DFT results

ordered Ba0.5Sr0.5Au5 [P6/mmm] / DFT-r2SCAN / density of states within about 0.4 eV of the Fermi level 0.354 states/eV per atom
(100) AgCaNiP2 surface [I-4m2], 6.1 Å film / DFT-PBEsol / density of states within about 0.2 eV of the Fermi level 0.417 states/eV per atom
(11-20) Al2O3 surface [R3m], 7.5 Å film / HSE06@PBE / calculated smallest direct gap 5.161 eV [experiment: bulk Al2O3 (α, R-3c): band gap = 8.8 eV (300 K)]
fergusonite YNbO4 [C2/c], (010) surface, 10.9 Å film / DFT-PBEsol / ionization potential 7.12 eV
MoPb2 [P6422] / DFT-PBE (remark: doubtful: it includes the strain energy of another functional's geometry) / formation energy 0.74 eV per atom
Al2N4NbO2Ta [P1], carbon-for-nitrogen substitution (site 3 of 4), 1 in 12 / MACE-MPA-0 (machine-learned potential) / substitution energy 2.71 eV
B4FeNi3 [Amm2] / DFT-PBEsol / density of states within about 0.2 eV of the Fermi level 0.414 states/eV per atom / spin polarisation near the Fermi level -13.67 % / largest spin moment on one atom 0.737 μB
F10NaSb3 [P63], neutral copper interstitial, 28-atom cell / DFT-PBE / net spin moment of the cell 1 μB / largest spin moment on one atom 0.059 μB
Te2W, two-dimensional (2D) nanosheet, under +2% of biaxial strain in its plane / DFT-PBEsol / lattice constant a 3.565 Å / height between the outermost atoms 3.560 Å
Co [Fm-3m], (001) surface, 14.1 Å film / DFT-PBE / surface energy 2.54 J/m² [experiment: Co (Fm-3m): mean surface energy = 2.282 J/m² (high temperature, near melting point)]
HfNbO4 [P-4m2], antimony-for-niobium substitution, 1 in 4 / MACE-MPA-0 (machine-learned potential) / substitution energy 1.58 eV
PtS2Se2Sn [Pm] / PBE+D3(BJ) / lattice constant a 6.415 Å / lattice constant b 3.709 Å / lattice constant c 10.81 Å
S2Se2SnZr [Pm], two-dimensional (2D) nanosheet, 1 layer / DFT-r2SCAN (remark: doubtful: it includes the strain energy of another functional's geometry) / formation energy -1.01 eV per atom
Sc5InN6 [Cmmm] / DFT-PBE / lattice constant a 4.551 Å / lattice constant b 13.67 Å / lattice constant c 4.551 Å
NbO5Ta [Pm] / DFT-r2SCAN / calculated widest gap near the Fermi level 2.217 eV / calculated gap between filled and empty levels 2.217 eV
(11-20) CdLiO2 surface [R-3m], 9.6 Å film / DFT-PBEsol (remark: doubtful) / density of states within about 0.2 eV of the Fermi level 0.879 states/eV per atom